## Heusler DyPd₂In
OFR2 results
density of states within about 0.4 eV of the Fermi energy: 1.488 states/eV per atom
spin polarization ratio near the Fermi energy: -66.02 %
maximum local spin moment: 4.612 μB

## La₂Pd₃Zn₄Al (P4̄m2, no. 115), neutral vacant zinc site (site 2 of 3), 30-atom cell
r²SCAN results
mean radial shift ⟨Δr⟩ of the defect's first neighbours (negative if inward): -0.057 angstrom
largest host-atom relaxation distance: 0.140 angstrom

## MnCo₄Ni₄(100) surface (I4/mmm, no. 139), 3.7 Å film
HSE results
remark: doubtful
vacuum work function: 4.1 eV

## PtSbSe(100) surface (Pmn2₁, no. 31), 10.2 Å film
HSE results
theoretical band gap: 0.0 eV

## Rb₄KI₅ (I4/mmm, no. 139)
MACE-MPA-0 (machine-learned potential) results
modulus of rigidity (Hill average): 4.36 GPa
isotropic Young's modulus in the Voigt–Reuss–Hill (VRH) scheme: 11.35 GPa
C11: 14.84 GPa
C12: 9.42 GPa
C13: 4.08 GPa
C33: 20.46 GPa

## Y2NiZnO6 (R-3)
CHGNet 0.3.0 (machine-learned potential) results
C44: 46.77 GPa
VRH Poisson's ratio: 0.369
polycrystalline longitudinal sound velocity: 6.072 km s⁻¹
speed of sound (shear waves, polycrystal): 2.765 km s⁻¹
elastic-constant Debye temperature TD: 416.1 K

## Hf₂ZrSe₂Te₄ (P3m1, no. 156)
N12 results
density of states within about 0.4 eV of the Fermi energy: 0.251 states/eV per atom

## Ge₇SSe₂Te₄ (Cm, no. 8)
rMS-RPBEl results
theoretical maximum bandgap in the neighbourhood of the Fermi energy: 0.405 eV
theoretical energy of the lowest unoccupied state relative to the highest occupied state: 0.405 eV

## Na₂NiGaF₇ (Imma, no. 74), lead-for-sodium substitution (site 1 of 2), 1 in 8
HSE results
remark: not the ground state
energy of substitution: 5.0 eV

## K₂LiAgTiS₄ (P1, no. 1)
M11 results
theoretical band gap: 5.8 eV

## MgHg3S2Te2 (Cm)
r²SCAN results
atomic volume: 30 Å³ per atom

## Ti₂Ir₃Sn₂ (R3m, no. 160)
GGA-PBEsol results
heat of formation: -0.6 eV per atom

## Y₈S₇ (I4/mmm, no. 139)
r²SCAN results
cell parameter a: 7.782 angstrom
lattice parameter c: 11.01 angstrom

## Ti₃WNi₂(110) surface (P4/mmm, no. 123), 4.4 Å film
r²SCAN results
surface energy per unit area: 2.2 J m-2

## Ta₈Ru(110) surface (I4/mmm, no. 139), 20.7 Å film
HSE results
theoretical band gap: 0.0 eV

## Ag₂HgSiS₄ (Pmn2₁, no. 31), gallium-for-mercury substitution, 1 in 4
WC results
remark: doubtful: it includes the strain energy of another functional's geometry
energy of substitution: 0.2 eV

## WN (P63mc), V substituting for W (site 2 of 2), 1 in 16
r²SCAN results
energy of substitution: -2.1 eV

## Nb₆Mo₅Ti (Immm, no. 71)
rMS-RPBEl results
remark: doubtful: it includes the strain energy of another functional's geometry
heat of formation: -0.1 eV per atom

## In₂Ga₅As₆Sb (Imm2, no. 44), neutral antisite gallium on the arsenic sublattice (site 4 of 6), 28-atom cell
GGA-PBEsol results
maximum local spin moment: 0.014 μB

## Mn5ZnGa4 (P4/mmm), Ge substituting for Ga (site 1 of 2), 25% Ge
TASK results
density of states within about 0.4 eV of the Fermi energy: 0.486 states/eV per atom
spin polarization ratio near the Fermi energy: -36.68 %
net magnetic moment of the simulation cell (spin only): 16.79 μB
maximum local spin moment: 3.612 μB

## ZrSn₄S₁₀, phosphorus-for-sulfur substitution (site 2 of 5) in a sheet, 1 in 20
HSE results
remark: doubtful
ionisation energy: 6.8 eV

## VSi₂O₆ (C2/c, no. 15)
HSE12s results
maximum local spin moment: 0.841 μB

## Pd2Bi (P-62m), Ni substituting for Pd (13-fold site), 1 in 18
r²SCAN results
cell parameter a: 7.683 angstrom
lattice parameter c: 3.292 angstrom
average of the 13 shortest interatomic distances from the doping site: 3.027 angstrom
relative change in volume per atom: -0.586 %

## In₃Te₂, (112̄0) thin film, about 9 Å thick, with Sc for the outermost In
GGA-PBEsol results
electron affinity χ: 3.7 eV